hybrid DFT (HSE06) gives Pd7AuAl8 (Cm, no. 8) (remark: doubtful: it includes the strain energy of another functional's geometry) a formation energy of -0.83 eV per atom.
DFT (r2SCAN) gives Pb2Cd2SeTe3 (I4/mmm, no. 139) a formation energy of -0.45 eV per atom.
RPA@PBEsol gives Ti4CoZn3 (P4/mmm, no. 123) (remark: doubtful: it includes the strain energy of another functional's geometry) a formation energy of -0.22 eV per atom.
TM gives Al2SiSe (R-3m) a formation energy of -0.13 eV per atom.
PET-MAD-S 1.6 (machine-learned potential) gives Ag2CdSiSTe3 (P1, no. 1) (P1-ordered, unlike-pair fraction 50%) a formation energy of -0.30 eV per atom.
DFT-PBEsol predicts that Ba2AgNiSb2 (P-6m2, no. 187) has a formation energy of -0.67 eV per atom.
PET-MAD-S 1.6 (machine-learned potential) gives Ti3Ir2PdGaAl2 (Amm2, no. 38) a formation energy of -0.87 eV per atom.
DFT (LDA) predicts that Fe2Al3 (P-3m1, no. 164) (remark: not the ground state; doubtful) has a formation energy of -0.28 eV per atom.
hybrid DFT (HSE06) gives Sc3In5 (Cmmm, no. 65) a formation energy of -0.44 eV per atom.
DFT (r2SCAN) predicts that NbC (F-43m) has a formation energy of -0.15 eV per atom. In experiments on NbC (fcc, Fm-3m), the formation enthalpy is -140.6 kJ/mol, or -0.7286 eV/atom (298 K).
rVV10 predicts that TaCuTe5 (Cmcm, no. 63) has a formation energy of -0.12 eV per atom.
rMS-RPBEl gives ScSb3S3Te3 (Pm, no. 6) (remark: doubtful: it includes the strain energy of another functional's geometry) a formation energy of -0.47 eV per atom.
DFT (r2SCAN) predicts that Ge3AsO4F3 (P1, no. 1) (remark: doubtful: it includes the strain energy of another functional's geometry) has a formation energy of -1.62 eV per atom.
DFT-PBEsol gives K2Sb2SSe3 (P1, no. 1) a formation energy of -0.69 eV per atom.
DFT-PBEsol predicts that CSe2 (P42/mnm, no. 136) (remark: doubtful: it includes the strain energy of another functional's geometry) has a formation energy of 0.85 eV per atom.
PET-OMat-S (machine-learned potential) gives NbW2Se2Te4 (P3m1) (remark: doubtful: it includes the strain energy of another functional's geometry) a formation energy of -0.33 eV per atom.
SevenNet-l3i5 (machine-learned potential) gives TiAg5 (Cmmm, no. 65) a formation energy of 0.08 eV per atom.
DFT-PBEsol gives Mn7In2O6 (C2/m) a formation energy of -0.97 eV per atom.
rev-vdW-DF2 gives NbPt2SSe5 (P3m1) a formation energy of -0.52 eV per atom.
DFT (r2SCAN) predicts that CoInCu4 (Pm, no. 6) (remark: doubtful: it includes the strain energy of another functional's geometry) has a formation energy of 0.16 eV per atom.
DFT (LDA) predicts that Ba3Ga2Ge2 (Immm, no. 71) (remark: doubtful: it includes the strain energy of another functional's geometry) has a formation energy of -0.67 eV per atom.
DFT-PBEsol predicts that InAlTe2 (I4/mcm) (started as C2/c) has a formation energy of -0.34 eV per atom.
MACE-MPA-0 (machine-learned potential) predicts that HfN (F-43m) has a formation energy of -1.52 eV per atom. Measurements on HfN (B1, Fm-3m) find a formation enthalpy of -88.2 kcal/mol (298 K).
DFT-PBEsol predicts that SrTa2V2O11 (Cm, no. 8) has a formation energy of -2.81 eV per atom.